DFT results

Task: estimate the DFT-r2SCAN result for a (10-14) slab of trigonal DyCu2BS4 (P3121).
Answer: specific surface energy 0.5 J m⁻²

Task: estimate the DFT-HSE06 result for monoclinic ordered Ta0.5Nb0.5O2 (C2/m) (temperature: 300).
Answer: HSE06 BTE lattice thermal conductivity κL in the best-conducting direction at 300 K 15.32 W/mK, HSE06-BTE average κ_lat at 300 K with no isotope scattering 11.59 W/mK, four-phonon scattering rate normalized to the total rate for heat-carrying phonons at 300 K (BTE at the HSE06 level) 5.1 %, Λ at κ_cum/κL = 0.5 (HSE06 phonon BTE, 300 K) 56.6 nm, BTE-calculated a-axis lattice thermal conductivity κL at T = 300 K at the HSE06 level 10.01 W/mK and κL along b at 300 K (BTE, HSE06) 15.32 W/mK

Task: estimate the r²SCAN+rVV10 result for trigonal Sr6Ca2YO9 (P-31m).
Answer: theoretical density 4.92 g/cm3, energy relative to competing phases 46 meV atom⁻¹, cohesion energy 5.65 eV atom⁻¹ and electronic DOS g(EF) 0.14 per eV per atom

Q: What does DFT-r2SCAN give for a (102) slab of tetragonal ZnGa2GeN4 (I-42m)?
A: The VBM depth below vacuum is 5.6 eV.

Task: estimate the DFT-r2SCAN result for Ni3CdZn2Al12 (I4/mcm).
Answer: E_f -0.2 eV atom⁻¹

Q: What does DFT-HSE06 give for Pt2SnO6 (Pm) (temperature: 300)?
A: The component of the lattice thermal conductivity tensor along c at 300 K (DFT-HSE06, BTE) is 8.00 W/mK.

Q: What does r²SCAN+rVV10 give for a (102) slab of tetragonal ordered BeTe0.5Se0.5 (I-42d)?
A: The VBM depth below vacuum is 5.8 eV.

Q: What does Boltzmann equation in PET-MAD, on a structure that the potential relaxed and DFT didn't give for orthorhombic RbVTeO6 (Ima2) (temperature: 300)?
A: The average κL at 300 K (MLIP, BTE) is 1.76 W/mK, the MLIP-BTE lattice thermal conductivity κL in the best-conducting direction at 300 K is 2.23 W/mK, the lowest directional lattice thermal conductivity at 300 K from the Boltzmann transport equation with a machine-learning interatomic potential is 1.41 W/mK, the MLIP-based Boltzmann-transport lattice thermal conductivity anisotropy (highest/lowest direction) at 300 K is 1.58, the average lattice thermal conductivity without isotope scattering at 300 K from the Boltzmann transport equation with a machine-learned interatomic potential is 1.76 W/mK and the average phonon linewidth as a percentage of frequency at 300 K from a BTE calculation with a machine learning potential (MLP) is 5.14 %.

Task: estimate the DFT-r2SCAN result for Ta2Se (P4/nmm).
Answer: E_f -0.5 eV atom⁻¹

Q: What does DFT-r2SCAN give for Ti5Al2C3 MAX phase?
A: The line resistivity at 8 nm linewidth and 300 K (square cross-section, r2SCAN) is 20.0 μΩ·cm.

Task: estimate the DFT-r2SCAN result for cubic RhCuAl2 (Fm-3m).
Answer: mean interband contribution to Im ε between 800 and 2500 nm 11.3, mean absorption cross section per unit volume of a small sphere in water at wavelengths from 700 to 1350 nm 2.9 μm² per μm³ and mean absorption cross section per unit volume of a small sphere in water at wavelengths from 400 to 700 nm 25.6 μm² per μm³

Q: What does r²SCAN+rVV10 give for Al9Sb7Te3 (Cm)?
A: The shear modulus G is 24 GPa and the elastic modulus is 60 GPa.

Task: estimate the r²SCANh result for NaAu (Fm-3m).
Answer: static relative permittivity 10

Q: What does r²SCAN+rVV10 give for hexagonal Ba3ScTe5 (P63/mcm)?
A: The theoretical density is 5.90 g/cm3, the energy relative to competing phases is -2 meV atom⁻¹, the cohesion energy is 4.43 eV atom⁻¹ and the electronic DOS g(EF) is 0.15 per eV per atom.

Task: estimate the DFT-r2SCAN result for PbBi6S4 (R-3m).
Answer: computed energy band gap 0.0 eV

Task: estimate the r²SCAN+rVV10 result for a (100) slab of monoclinic SrCaIn4Sb2As2 (P21/m) (terminated at a different atomic plane).
Answer: specific surface energy 0.7 J m⁻²